First-principles data

When an O vacancy holding one H (charge 0; with one electron trapped on metals) in gallium zinc oxide (amorphous, 2 Ga per 1 Zn) is calculated with HSE06 on r2SCAN geometries (remark: not checked against measurements; a learned potential made the glass; such forms are almost never the stable ones; some sites may ionize in a larger cell; some sites aren't minima in HSE06), the second-moment width √M_2 of the whole EPR spectrum from In, Ga and H hyperfine couplings (mean value for 26 sites) is 106.0 mT, the lowest root-mean-square width of the overall ESR hyperfine envelope from In, Ga and H nuclei among 26 sites is 46.2 mT, the rms width of the whole ESR spectrum from In, Ga and H hyperfine splittings (largest of 26 sites) is 169.3 mT and the 1σ spread over 26 sites in the rms width of the full EPR spectrum due to In, Ga and H hyperfine splittings is 35.2 mT.

When the O atom (of those within 4 Å) whose 1s level changes most at an O vacancy (charge +2) in amorphous 2:1:2 indium-gallium-zinc oxide is calculated with r2SCAN ΔSCF (remark: not checked against measurements; a learned potential made the glass; some sites include a lasting rearrangement of the glass), the intersite spread in the chemical shift of the O 1s photoelectron binding energy (1σ, 31 sites) is 0.46 eV.

When a surface S atom (bonded to Ge, and to Ti of the adsorbate; 0.2 Å below the adsorbate-free surface's top heavy atom) beside the adsorbed product of the step S-H* + TiCl4 → S-TiCl3* + HCl on SH/H-terminated Ge(100)-(2×1) (one of each per dimer, all SH on the same side of the dimer row) (adsorbate coverage of 0.78 per nm²) is calculated with r2SCAN on r2SCAN+rVV10 geometries (remark: the product may have lower forms), the Bader charge on S in the ground state is -0.80 e and the QTAIM charge of S in the presence of the core hole, including the hole's charge is -0.53 e.

When substitutional carbon on the nitrogen site complexed with a vacant nitrogen site in β-Si3N4 (on N bonded to 3 Si at 1.74 Å on average and N bonded to 3 Si at 1.74 Å on average, magnetization 1 μB per cell at charge -1 and 0 μB per cell at charge -2, not the lowest-energy form at charge -1) is calculated with DD-r2SCAN (remark: the pair isn't bound at some charges; such values missed their lab check), the full width at half maximum of the emission band at 0 K for electron capture at charge -1 is 0.56 eV and the spectral width of the emission at T = 0 K (h⁺ capture, initial q = -2) is 0.57 eV.

We ran r2SCAN + one-dimensional multiphonon theory with HSE06 coupling on an interstitial molybdenum atom in cubic GaAs (spin state with total moment 2 μB for defect charge +2 and 1 μB for defect charge +1) (remark: from an extrapolated curve; such values missed their lab check badly, and real capture can be far faster) and found that its hole capture cross-section σ_p at 300 K via direct multiphonon emission, defect charge q = +1 before capture is 2.3e-15 cm².

We ran rev-vdW-DF2//r2SCAN+rVV10 on the reaction MeOH → OMe* + H* (dissociative adsorption) on bare monoclinic HfO2(-111) (1.31 nm² cell) (remark: not checked against measurements) and found that its pre-reaction adsorption energy (negative = energetically favorable) is -1.40 eV and its energy of reaction from isolated reactants to product is -1.42 eV.

When SiHCl3 adsorption on Si0.5Ge0.5(100), each dimer OH-terminated at Si and H-terminated at Ge, in an alternating (zigzag) arrangement along the row (coverage 0.82 per nm², reacted: split into SiOHCl3 (with OH from the surface, unbound) and H (on Si), 1 Si-H bond opened) is calculated with r2SCAN+rVV10 (remark: not checked against measurements; one random arrangement of the alloy; other products may be lower), the adsorption energy with surface reaction, referenced to the gas-phase molecule (exothermic negative) is -1.00 eV.

When N on O's site next to Ti on Mg's site in MgO (Fm-3m) (charge +2, spin 1/2, about C2v symmetry, nucleus: O with 6 Mg at 2.09 to 2.16 Å, 2.91 Å from the atom with the most spin, mean of 2 alike) is calculated with HSE, the integrated p spin density inside the atomic PAW sphere is 0.048 electrons.

When InSb (F-43m) with Ge on 3.12% of the Sb sites (4.5×10²⁰ cm⁻³) (periodic array of neutral dopants, at the undoped r2SCAN+rVV10 lattice, no spin-orbit coupling) is calculated with TASK on r2SCAN geometries (remark: not checked against measurements), the dopant scattering strength for holes 0.25 eV from the band edge at scattering vector 0.48 Å⁻¹, as rms matrix element times cell volume is 43 eV Å³.

We ran transition-state theory with Eckart tunneling on ωB97M-V//ωB97X-D3(BJ) on the homogeneous gas-phase abstraction Al(CH3CH(CH3)O)(CH3)2 + CF3 ⟶ Al(CH3CH(CH2)O)(CH3)2 + CHF3 and found that its log10 of the fraction of collisions leading to reaction at 100 °C (high-pressure limit) is -8.7, its log10 of the fraction of collisions leading to reaction at 200 °C (high-pressure limit) is -8.2, its log10 of the fraction of collisions leading to reaction at 300 °C (high-pressure limit) is -7.8 and its log10 of the fraction of collisions leading to reaction at 400 °C (high-pressure limit) is -7.5.

We ran r2SCAN molecular dynamics on one impact of a neutral 50 eV Ar atom on reconstructed F-terminated amorphous Al2O3 (0° incidence, targeted 0.1 Å from the highest atom, which is F, passing 0.07 Å from F 1.3 Å over the top and 0.98 Å from Al level with the top, 0 K slab, z positive into the surface from the host's highest atom) (remark: one trajectory, not a mean; a learned potential made the glass) and found that its ΔPE at 374.7 fs is 13.73 eV.

We ran BEEF-vdW on rescaled rev-vdW-DF2 geometries on subsurface interstitial F under the ferromagnetic Co(0001) surface (2.1 F atoms/nm², most stable site 2.15 to 4.3 Å deep) (remark: the same calculation in rev-vdW-DF2 missed its lab check on pure metals) and found that its energy change on inserting one F atom into the solid from gaseous HF with evolution of ½ H2 gas (negative if energy is released) is 3.96 eV and its relative energy (on-surface fluorine taken as zero) is 4.54 eV.